Crystal & Space group & Method & Average volume per atom [Å3/atom] \\
\hline
Zr4CN & Cmmm, #65 & OFR2 & 16.4 \\